Simulation summary

Task: estimate the r2SCAN+rVV10 result for initially clean Mo(100) after adsorption of 5.1 Br atoms per nm² (A = 0.79 nm² per surface cell) (remark: from a provisional projection; r2SCAN+rVV10's magnetism here may be an artefact).
Answer: average ICOHP of the Br-Mo bonds for added Br coordinated to 4 Mo -1.27 eV and mean bromine–molybdenum bond order (ICOBI) for added bromine bound to 4 Mo 0.21